RbBa2P5O15 [Pc, monoclinic] by r2SCAN+rVV10 -> shear modulus 22 GPa, Young's modulus 58 GPa
Ni6ZnSb [P-6m2, hexagonal], (11-20) face by r2SCAN -> work function 4.30 eV
HgAu2SiTeSe3 [Cm] by r2SCAN+rVV10 -> volume 25.7 Å³/atom
CsPbLaF6 [I4mm, tetragonal] by PBE0 (remark: without LO-TO splitting) -> highest zone-center phonon 370 cm-1
HoMgFe2Co2 [Imm2, orthorhombic] by r2SCAN+rVV10 (remark: 4f moments left out) -> largest atomic moment 2.69 μB, magnetisation 0.97 T, size of the spin polarisation at Fermi level 48 %, lead of parallel spins over the best other order 100 meV per magnetic atom
pseudowollastonite-type barium germanate by r2SCAN -> volume 18.3 Å³/atom
CaV4S8 [Cm, monoclinic] by r2SCAN -> depth of absorption at 30.4 nm by TDDFT 60.6 nm, depth of absorption at 58.4 nm by TDDFT 12.5 nm, reflectance at 30.4 nm by TDDFT 0.21 %, reflectance at 58.4 nm by TDDFT 14.0 %
LiCrPO4 [P21/m] by r2SCAN+U -> calculated least direct gap 2.42 eV
Nb3Au2 [I4/mmm, tetragonal], (0 0 1) face by r2SCAN -> work function 4.73 eV
CuAu-type copper indium sulfide by r2SCAN's bands fitted to HSE06's (with spin-orbit coupling) -> band gap of the bands used, in HSE06 with spin-orbit coupling 1.19 eV
Cu2Nb2O7 [P-1, triclinic] by r2SCAN+U -> bulk modulus 75 GPa
LiPdBi2 [P-3m1, trigonal] by the bands' velocities (r2SCAN, with PBEsol's spin-orbit correction) -> plasma energy in r2SCAN 4.65 eV
Y2Se [Cmcm, orthorhombic], (0 1 1) face by r2SCAN -> work function 3.07 eV
Ta2V3Si [P63/mmc] by the Boltzmann equation for a metal (on r2SCAN's electron-phonon coupling, with PBEsol's spin-orbit correction) -> mean free path of electrons at 300 K in r2SCAN, with any correction for spin-orbit coupling 1.8 nm, phonon-limited resistivity at 300 K in r2SCAN, with any correction for spin-orbit coupling 87.55 μΩ cm, resistivity at 300 K of a square wire 8 nm wide in r2SCAN, with any correction for spin-orbit coupling 72.7 μΩ cm, Drude lifetime of the electrons at 300 K 5.37 fs, ratio of the highest to the lowest resistivity by direction in r2SCAN, with any correction for spin-orbit coupling 1.68, phonon-limited resistivity at 300 K along the best direction in r2SCAN, with any correction for spin-orbit coupling 63.84 μΩ cm
K2Pd2Sn [P-3m1] by r2SCAN+rVV10 -> formation energy -0.31 eV/atom
Ca4PdO6 [R-3c, rhombohedral] by perturbation theory (r2SCAN) -> electronic permittivity, as AMSET was given it 4.7